DFT results

hydroxylated monoclinic HfO2(-111), with 2.3 terminal OH and 2.3 bridging OH per nm², reaction O-Hf(C5H5)(NMe2)2* + H2O → O-Hf(C5H5)(NMe2)(OH)* + HNMe2 (co-reactant's ligand exchange; following O-H* + HfCp(NMe2)3 → O-Hf(C5H5)(NMe2)2* + HNMe2; the grafted Hf is bonded to two O of the surface), 1.31 nm² cell by r2SCAN+rVV10 => H-N distance at the transition state (a bond that the reaction forms) 1.46 Å, Hf-O distance at the transition state (a bond that the reaction forms) 2.21 Å, O-H distance at the transition state (a bond that the reaction breaks) 1.08 Å, Hf-N distance at the transition state (a bond that the reaction breaks, shorter of two) 2.33 Å, Hf-N distance at the transition state (a bond that the reaction breaks, longer of two) 2.93 Å, lower bound on the transition state's imaginary frequency 265 cm-1
amorphous SiO2 with 4.1 OH per nm², carrying the product of O-H* + Mo(NtBu)2(NMe2)2 → O-Mo(NtBu)2(NMe2)* + HNMe2, reaction Mo(NtBu)2(NMe2)* + H2 → MoH(NtBu)(NHtBu)(NMe2)*, 1.45 nm² cell by r2SCAN+rVV10 (remark: one patch of a glass that a learned potential made; the slab has a lower form) => H-N distance at the transition state (a bond that the reaction forms) 1.28 Å, Mo-H distance at the transition state (a bond that the reaction forms) 2.23 Å, H-H distance at the transition state (a bond that the reaction breaks) 1.08 Å, lower bound on the transition state's imaginary frequency 1304 cm-1